Computed values

DFT-r2SCAN gives F bound to the Au vacancy in cubic AuAl$_2$ [#225] (relative to the defect-free crystal, F adjacent to 2 Al, HF as F source and H$_2$ as by-product, pure Au as reservoir for the removed Au) (remark: not checked against measurements) a solution energy without ZPE correction of 2.02 eV and a zero-point-corrected energy of solution ΔE$_{sol}$ of 1.95 eV.
r2SCAN+rVV10 on rescaled r2SCAN geometries gives He bound to the Al vacancy in cubic Al$_3$Sc [#221] (He next to 8 Al and 4 Sc, including the vacancy's formation, He taken from He gas, removed Al referred to the pure element) (remark: not checked against measurements) a solution energy without ZPE correction of 2.91 eV and an energy of solution corrected for zero-point vibrations using r2SCAN frequencies of 2.97 eV.
rev-vdW-DF2 on r2SCAN+rVV10 geometries predicts that one CO2 molecule in organosilicate glass (SiCOH) with CH3/Si = 2/3 (Si$_{27}$C$_{18}$O$_{45}$H$_{54}$ model) (most favorable site in one cell, center to nearest glass atom 2.65 Å before insertion, shortest contact after insertion 2.66 Å for O–H) (remark: not checked against measurements; the glass is a bond-switching model) has a ΔE$_{sol}$ (free gas → dissolved state, negative if exothermic) of -0.33 eV.
PBEsol on r2SCAN geometries predicts that interstitial Pb in amorphous InGaZnO$_4$ (+4 charge state, Fermi level at the middle of the gap, averaged over supercells using the most stable site in each) (remark: not checked against measurements; a learned potential made the glass) has a formation energy with μ_Pb = E(bulk Pb) of -0.77 eV and an insertion energy relative to an isolated Pb atom of -4.12 eV.
RPBE on r2SCAN geometries gives substitutional Sn on the Ti site (Sn$_{Ti}$) in tetragonal TiAl$_3$ [#139] (remark: not checked against measurements) a Sn impurity formation energy, referenced to bulk Sn and bulk Ti of 3.03 eV.
DFT-r2SCAN predicts that an interstitial Si atom (Si$_{i}$) in trigonal Nb$_2$N [#162] (remark: not checked against measurements; a lower, disordered structure isn't counted; it pushes an atom of N off its site) has a heat of solution of Si from bulk silicon of 3.22 eV.
rev-vdW-DF2 on r2SCAN+rVV10 geometries predicts that one Ne atom in non-crystalline SiCN hydrogenated to 21 at.% H (cell formula Si$_{46}$N$_{32}$C$_{26}$H$_{28}$) (most favorable site in one cell, center to nearest glass atom 2.21 Å before insertion, shortest contact after insertion 2.22 Å for Ne–H) (remark: not checked against measurements; the glass is a bond-switching model) has a ΔE$_{sol}$ (free gas → dissolved state, negative if exothermic) of -0.02 eV.
r2SCAN+rVV10 predicts that one HCl molecule in phosphorus-doped oxide (PSG) with 1 P per 8 Si (Si$_{32}$P$_4$O$_{74}$ cell) (most favorable site in one cell, center to nearest glass atom 3.03 Å before insertion, shortest contact after insertion 1.78 Å for H–O) (remark: not checked against measurements; the glass is a bond-switching model; for the intact gas, which may also react with the glass) has a ΔE$_{sol}$ (free gas → dissolved state, negative if exothermic) of -0.48 eV and a ΔZPE of dissolution of 0.06 eV.
r2SCAN+rVV10 on r2SCAN geometries predicts that interstitial Cd in amorphous SiO$_2$ (+2 charge state, Fermi level at the middle of the gap, averaged over supercells using the most stable site in each) (remark: not checked against measurements; a learned potential made the glass) has a formation energy with μ_Cd = E(bulk Cd) of 2.81 eV and an insertion energy relative to an isolated Cd atom of 1.48 eV.
r2SCAN+rVV10 on r2SCAN geometries predicts that an Bi-atom interstitial in amorphous SiCN:H film material with hydrogen concentration of 39 at.% (defect charge 0, energetically preferred site of each cell, arithmetic mean over cells) (remark: not checked against measurements; the glass is a bond-switching model; the glass settled further in some cells) has a formation energy with μ_Bi = E(bulk Bi) of 1.52 eV and an insertion energy relative to an isolated Bi atom of -1.03 eV.
RPBE on r2SCAN geometries predicts that interstitial Si in amorphous TiN (inserted into the largest voids, then relaxed, average over sites) (remark: not checked against measurements; a learned potential made the glass; the glass settled further at some sites) has a formation energy with μ_Si = E(bulk Si) of 0.64 eV.
PBEsol on r2SCAN geometries gives an interstitial Cu atom (Cu$_{i}$) in cubic CoSi$_2$ [#225] (remark: not checked against measurements; a lower, disordered structure isn't counted; it pushes an atom of Co off its site) a heat of solution of Cu from bulk copper of 0.52 eV.
rev-vdW-DF2 on r2SCAN+rVV10 geometries gives one Ar atom in low-k organosilicate glass (SiCOH) with a 1:1 CH3:Si ratio (Si$_{22}$C$_{22}$O$_{33}$H$_{66}$ supercell) (most favorable site in one cell, center to nearest glass atom 2.24 Å before insertion, shortest contact after insertion 2.85 Å for Ar–H) (remark: not checked against measurements; the glass is a bond-switching model) a ΔE$_{sol}$ (free gas → dissolved state, negative if exothermic) of -0.16 eV.
PBE0-D3(BJ) on r2SCAN+rVV10 geometries gives one H2 molecule in fluorosilicate glass (SiOF) with 7 atomic percent fluorine (model composition Si$_{36}$F$_8$O$_{68}$) (most favorable site in one cell, center to nearest glass atom 2.77 Å before insertion, shortest contact after insertion 2.61 Å for H–F) (remark: not checked against measurements; the glass is a bond-switching model) a ΔE$_{sol}$ (free gas → dissolved state, negative if exothermic) of -0.13 eV.
r2SCAN+rVV10 on rescaled r2SCAN geometries predicts that P bound to the Al vacancy in cubic NiAl [#221] (8 Ni and 6 Al around P, counting Al vacancy formation relative to pure Al, P supplied by PH$_3$ with loss of H$_2$) (remark: not checked against measurements) has a solution energy without ZPE correction of 0.98 eV and an energy of solution corrected for zero-point vibrations using r2SCAN frequencies of 0.78 eV.
PBEsol on r2SCAN geometries gives an extra Cu atom in amorphous MoN (relaxed from the largest voids, mean over sites) (remark: not checked against measurements; a learned potential made the glass) a formation energy with μ_Cu = E(bulk Cu) of 0.71 eV.
DD-PBE0 on r2SCAN geometries predicts that an extra Al atom in amorphous LaAlO3 (charge +1, Fermi level at mid-gap, mean over cells' lowest sites) (remark: not checked against measurements; a learned potential made the glass) has an insertion energy relative to an isolated Al atom of -3.95 eV.
RPBE on rescaled r2SCAN geometries gives H trapped at a vacancy of V in VSi2 [P6222] (H next to 1 V and 2 Si, including the vacancy's formation, H taken from H2 gas, removed V referred to the pure element) (remark: not checked against measurements) a solution energy without ZPE correction of 3.58 eV and an energy of solution corrected for zero-point vibrations using r2SCAN frequencies of 3.64 eV.
r2SCAN+rVV10 gives one HF molecule in SiO$_2$ glass (most favorable site in one cell, center to nearest glass atom 2.49 Å before insertion, shortest contact after insertion 1.60 Å for H–O) (remark: not checked against measurements; a learned potential made the glass) a ΔE$_{sol}$ (free gas → dissolved state, negative if exothermic) of -0.51 eV and a ΔZPE of dissolution of 0.08 eV.
PBEsol on r2SCAN geometries gives substitutional Ag (Ag$_{Ti}$) in hexagonal Ti [#194] (remark: not checked against measurements) a heat of solution of Ag from bulk silver of 0.18 eV.
optB86b-vdW on r2SCAN geometries predicts that substitutional Ru on the Mo site (Ru$_{Mo}$) in hexagonal MoP [#187] (element-rich limits at μ$_i$ = μ$_i$(pure element) or where a vacancy formation energy reaches zero, other compounds neglected) (remark: not checked against measurements) has a heat of solution of bulk ruthenium at the Mo-rich limit of 0.92 eV and a heat of solution of bulk ruthenium at the P-rich limit of -0.45 eV.
RPBE on rescaled r2SCAN geometries predicts that interstitial P in NiSi [Pnma] (most stable site, P takes a site of Ni and pushes that atom out, P next to 3 Ni and 4 Si, host Ni displaced off the lattice sites, P taken from P2 gas) (remark: not checked against measurements) has a solution energy without ZPE correction of 1.87 eV and an energy of solution corrected for zero-point vibrations using r2SCAN frequencies of 1.91 eV.
optB86b-vdW on r2SCAN geometries gives substitutional Co on the N site (Co$_{N}$) in cubic WN [#221] (element-rich limits at μ$_i$ = μ$_i$(pure element) or where a vacancy formation energy reaches zero, other compounds neglected) (remark: not checked against measurements) a heat of solution of bulk cobalt at the W-rich limit of 1.92 eV and a heat of solution of bulk cobalt at the N-rich limit of 3.00 eV.
DD-PBE0 on r2SCAN geometries predicts that an extra Ga atom in amorphous InGaZnO4 (charge +3, Fermi level at mid-gap, mean over cells' lowest sites) (remark: not checked against measurements; a learned potential made the glass) has an insertion energy relative to an isolated Ga atom of -7.51 eV.
HSE06 on r2SCAN geometries predicts that interstitial Ru in amorphous Zr$_2$Al$_2$O$_7$ (+1 charge state, Fermi level at the middle of the gap, averaged over supercells using the most stable site in each) (remark: not checked against measurements; a learned potential made the glass; the glass settled further in some cells) has an insertion energy relative to an isolated Ru atom of -2.90 eV.
DFT-r2SCAN predicts that interstitial H in Nb [Im-3m] (most stable site, H next to 4 Nb, H taken from H2 gas) has a solution energy without ZPE correction of -0.49 eV and a zero-point-corrected energy of solution ΔE$_{sol}$ of -0.39 eV.
RPBE on r2SCAN geometries gives Co on Ta's site in TaSi2 [P6222] (remark: not checked against measurements) a Co impurity formation energy, referenced to bulk Co and bulk Ta of 1.87 eV.
RPBE on rescaled r2SCAN geometries predicts that B bound to a monovacancy in cubic Cu [#225] (B coordinated by 12 Cu, vacancy formation energy included, relative to α-rhombohedral boron) (remark: not checked against measurements) has a solution energy without ZPE correction of 1.99 eV.
HSE06 on r2SCAN geometries gives interstitial Na in a-Si:H with 10 at.% H (+1 charge state, Fermi level at the middle of the gap, averaged over supercells using the most stable site in each) (remark: not checked against measurements; a learned potential made the glass; the glass settled further in some cells) an insertion energy relative to an isolated Na atom of -1.94 eV.
r2SCAN+rVV10 on rescaled r2SCAN geometries gives O bound to the Si vacancy in hexagonal Ti$_5$Si$_3$ [#193] (relative to the defect-free crystal, O adjacent to 3 Ti, H$_2$O as O source and H$_2$ as by-product, pure Si as reservoir for the removed Si) (remark: not checked against measurements; a site further from the vacancy may bind it more) a solution energy without ZPE correction of 1.59 eV and an energy of solution corrected for zero-point vibrations using r2SCAN frequencies of 1.35 eV.
PBE0-D3(BJ) on r2SCAN+rVV10 geometries predicts that one H2 molecule in HfO$_2$ glass (most favorable site in one cell, center to nearest glass atom 2.1 Å before insertion, shortest contact after insertion 1.97 Å for H–O) (remark: not checked against measurements; a learned potential made the glass; for the intact gas, which may also react with the glass) has a ΔE$_{sol}$ (free gas → dissolved state, negative if exothermic) of 0.30 eV.
r2SCAN+rVV10 predicts that one He atom in Si$_{40}$C$_{44}$H$_{60}$ model of a-SiC:H at 42 at% H (most favorable site in one cell, center to nearest glass atom 2.12 Å before insertion, shortest contact after insertion 2.13 Å for He–H) (remark: not checked against measurements; the glass is a bond-switching model) has a ΔE$_{sol}$ (free gas → dissolved state, negative if exothermic) of 0.03 eV and a ΔZPE of dissolution of 0.03 eV.